RPBE//rev-vdW-DF2 run on Al(CH3)2Cl* dissociation to Al(CH3)2* + Cl* at the (321) surface of molybdenum (remark: this method puts whole depositions too far uphill) finished: ΔE_rxn (species adsorbed separately) = -0.96 eV
optB88-vdW//r²SCAN+rVV10 run on F/NH-terminated amorphous Si3N4 (4.3 F nm⁻², 4.3 NH nm⁻²), reaction F* + RuO4 → RuO4F* (bound by one of its O in the place of that F), 1.16 nm² periodic slab model (remark: not checked against measurements; its edge-sharing tetrahedra may be unusually reactive; one patch of a glass that a learned potential made; the slab has a lower form) finished: energy of the adsorbed products relative to the separated reactants = 0.73 eV
optB88-vdW//rev-vdW-DF2 run on the reaction Ru(cyclo[CH2CHCHCHCHCH])(CO)3* → Ru(CO)3* + cyclo[CH2CHCHCHCHCH]* on Ru(10-11) (remark: this method puts whole depositions too far uphill; a ligand is bound by another atom than usual) finished: ΔE_rxn (species adsorbed separately) = -0.53 eV
r²SCAN+rVV10//rev-vdW-DF2 run on COOH(ads) → CO2(ads) + H(ads) on Si-terminated PtSi(011) (axes b < a < c) (remark: not checked against measurements) finished: ΔE_rxn (species adsorbed separately) = -0.73 eV
HSE06-D3(BJ)//r²SCAN+rVV10 run on hydroxylated α-cristobalite SiO2(101) (single silanols, 4.9 OH/nm²), reaction O-SiH3* + NH2 → O-SiH2* + NH3 (hydrogen abstraction by a radical; following O-H* + SiH3(NiPr2) → O-SiH3* + HNiPr2; the grafted Si is bonded to one O of the surface), computational cell spanning 1.63 nm^2 (remark: not checked against measurements) finished: reaction energy with reactants and products at infinite separation = -0.82 eV, energy change on going from infinitely separated reactants to surface-bound products, before any desorb = -1.40 eV, gaseous product desorption energy = 0.58 eV
RPBE//rev-vdW-DF2 run on the reaction TiCp(NH)Cl2* → TiCpCl2* + NH* on N/Ti-terminated TiN(100) (remark: this method puts whole depositions too far uphill) finished: ΔE_rxn (species adsorbed separately) = 1.00 eV
rev-vdW-DF2//r²SCAN+rVV10 run on m-HfO2(-111) surface with mixed hydroxylation, 2.3 bridging and 2.3 terminal OH per nm², reaction O-Hf(C5H5)(NMe2)2* + O → O-Hf(C5H5)(NMe2)(NMeCH2)* + OH (hydrogen abstraction by a radical; following O-H* + HfCp(NMe2)3 → O-Hf(C5H5)(NMe2)2* + HNMe2; the grafted Hf is bonded to two O of the surface), 1.31 nm² simulation cell (remark: not checked against measurements) finished: energy of the separated products relative to the separated reactants = -1.01 eV
RPBE//rev-vdW-DF2 run on SiI3OCH(CH2N(CH3)2)(CH3)_ad → dmap_ad + SiI3_ad at the (111) surface of NiSi2 (Si-terminated), dmap: 1-dimethylamino-2-propoxide (remark: not checked against measurements) finished: ΔE_rxn (species adsorbed separately) = -0.94 eV
r²SCAN+rVV10//rev-vdW-DF2 run on the reaction WI2* → WI* + I* on W(110) (remark: this method puts whole depositions too far uphill; a bond is so stretched that an adsorbate may be little more than its pieces; a pose with a barely broken bond is lower) finished: ΔE_rxn (species adsorbed separately) = 0.20 eV
r²SCAN+rVV10 run on bare Cu(111), reaction IiPr → C9H15N2* + H* (by C-H scission; IiPr = 1,3-diisopropylimidazol-2-ylidene), 1.48 nm² cell (remark: not checked against measurements) finished: E(adsorbed products) − E(separated reactants), with the surface annealed = -1.72 eV
HSE06-D3(BJ)//r²SCAN+rVV10 run on unpassivated (100) surface of silicon with p(2×2)-ordered asymmetric dimers, etch step F2(g) → 2 F (each on 1 Si) (F2 breaking its F-F bond), lateral cell size: 1.18 nm² (remark: not checked against measurements) finished: E_rxn (product minus isolated reactants) = -9.39 eV
optB88-vdW//rev-vdW-DF2 run on CH2NCH* dissociation to CHNCH* + H* at the (111) surface of iridium (remark: not checked against measurements) finished: ΔE_rxn (species adsorbed separately) = 0.29 eV
r²SCAN+rVV10//rev-vdW-DF2 run on breakup of surface-bound CCHCHCHC into adsorbed CHCHCHC and a C adatom on the (111) face of rhodium already carrying 6.0 oxygen atoms per square nanometer, periodic surface cell of 1.01 square nanometres (remark: not checked against measurements; the slab's lower magnetic state isn't used) finished: ΔE_rxn (species adsorbed separately) = 0.84 eV
rev-vdW-DF2//r²SCAN+rVV10 run on (001)-(2×1) surface of Si0.5Ge0.5 strained to silicon (−2.0%), hydrogen-terminated away from the reaction site, reaction Cl* + H* → HCl(g) (recombinative desorption) at the two atoms of one dimer (Si-Cl and Ge-H), 2.36 nm² simulation cell (remark: not checked against measurements; one random arrangement of the alloy) finished: energy change of reaction, final state = separated products = 2.24 eV
optB88-vdW//rev-vdW-DF2 run on loss of SiI2 from adsorbed cyclo[CH(SiI2)CHCHCHCH] to give Cp(ads) and SiI2(ads) on hexagonal MoSi2(10-11) terminated by silicon (remark: not checked against measurements; the surface itself rearranges) finished: ΔE_rxn (species adsorbed separately) = -0.04 eV
rev-vdW-DF2 run on Co(C2H5)Cl* → Co(C2H4)Cl* + H* on Al/Co-terminated CoAl(110) (remark: this method puts whole depositions too far uphill; the program warned about an electronic state) finished: ΔE_rxn (species adsorbed separately) = -0.70 eV
optB88-vdW//rev-vdW-DF2 run on the reaction Si2H6* → 2 SiH3* on Si-terminated tetragonal WSi2(112) (remark: not checked against measurements) finished: ΔE_rxn (species adsorbed separately) = -1.35 eV
r²SCAN+rVV10//rev-vdW-DF2 run on the reaction CH3CHCHC* → CH3CCHC* + H* on Ni/Si-terminated NiSi(010) (axes b < a < c) (remark: not checked against measurements) finished: ΔE_rxn (species adsorbed separately) = 0.01 eV